First-principles data

Crystal; Space group; Case; Method; Remark; Static relative permittivity; measured
hafnium oxysulfide; P213; -; DFT (PBEsol); -; 15.9; -
Na2PtO2; Immm; -; r2SCAN meta-GGA; -; 8.1; -
alpha-gallium nitride; -; -; DFT (PBE); -; 10.9; static permittivity 8.9 (wurtzite, 298 K)
boron nitride; F-43m; 4.5 GPa; DFT (PBE); -; 6.9; BN (zincblende, F-43m) at ambient pressure: static permittivity 7.1
TiPtSi; F-43m; -; DFT (PBE); -; 23.5; -
ScSbO4; Cmmm; -; DFT (PBE); -; 15.2; -
ZrTiCo2Bi2; P-4m2; on the lattice of ZrTiCo2Sb2; r2SCAN meta-GGA; doubtful; 28.4; -
B1 strontium sulfide; -; -; DFT (PBE); -; 11.9; static permittivity 9.4
MgGaAlSe4; I-4; 2 GPa; r2SCAN meta-GGA; -; 8.0; -
WS2; P63/mmc; +1% biaxial strain in the (0001) plane; PBE+D3(BJ); -; 11.8; -
cubic sodium thioantimonate; -; +1% uniaxial deformation along [111]; DFT (PBEsol); -; 12.9; -
YAgTe2; P-421m; +1% uniaxial deformation along [110]; DFT (PBEsol); doubtful; 19.4; -